Simulation summary

intermetallic TbRhSn (P-62m); r²SCAN; 11 component of the elastic stiffness tensor in Voigt notation: 176 GPa; 12 component of the elastic stiffness tensor in Voigt notation: 81.8 GPa; 13 component of the elastic stiffness tensor in Voigt notation: 102 GPa; 33 component of the elastic stiffness tensor in Voigt notation: 132 GPa; 44 component of the elastic stiffness tensor in Voigt notation: 53.2 GPa
Sm2InGe2 (P4/mbm); r²SCAN; 11 component of the elastic stiffness tensor in Voigt notation: 98.9 GPa; 12 component of the elastic stiffness tensor in Voigt notation: 48.2 GPa; 13 component of the elastic stiffness tensor in Voigt notation: 54.8 GPa; 33 component of the elastic stiffness tensor in Voigt notation: 134 GPa; 44 component of the elastic stiffness tensor in Voigt notation: 56.4 GPa; 66 component of the elastic stiffness tensor in Voigt notation: 32.6 GPa
intermetallic Ba3Sr3Ca (P6_3/m); r²SCAN; 11 component of the elastic stiffness tensor in Voigt notation: 22.2 GPa; 12 component of the elastic stiffness tensor in Voigt notation: 9.8 GPa; 13 component of the elastic stiffness tensor in Voigt notation: 2.5 GPa; 33 component of the elastic stiffness tensor in Voigt notation: 24.5 GPa; 44 component of the elastic stiffness tensor in Voigt notation: 6.7 GPa
BaCuSe2O6 (C2/c); r²SCAN; 46 component of the elastic stiffness tensor in Voigt notation: -9.6 GPa
BaCa2MoN4 (barium calcium molybdenum nitride) (Pbca); r²SCAN; 11 component of the elastic stiffness tensor in Voigt notation: 143 GPa; 12 component of the elastic stiffness tensor in Voigt notation: 30.1 GPa; 13 component of the elastic stiffness tensor in Voigt notation: 41.4 GPa; 22 component of the elastic stiffness tensor in Voigt notation: 131 GPa; 23 component of the elastic stiffness tensor in Voigt notation: 49.7 GPa; 33 component of the elastic stiffness tensor in Voigt notation: 151 GPa
LuTaO4 (lutetium tantalum oxide) (I4_1/a); r²SCAN (remark: elastically unstable); 16 component of the elastic stiffness tensor in Voigt notation: 72.0 GPa
CsAg3Se2 (cesium silver selenide) (C2/m); r2SCAN+rVV10; 44 component of the elastic stiffness tensor in Voigt notation: 15.3 GPa; 55 component of the elastic stiffness tensor in Voigt notation: 18.3 GPa; 66 component of the elastic stiffness tensor in Voigt notation: 12.3 GPa; 15 component of the elastic stiffness tensor in Voigt notation: -6.6 GPa; 25 component of the elastic stiffness tensor in Voigt notation: 4.6 GPa; 35 component of the elastic stiffness tensor in Voigt notation: 2.7 GPa
intermetallic Sr6Zn5Ga (Cmmm); r²SCAN; 44 component of the elastic stiffness tensor in Voigt notation: 23.7 GPa; 55 component of the elastic stiffness tensor in Voigt notation: 24.2 GPa; 66 component of the elastic stiffness tensor in Voigt notation: 14.9 GPa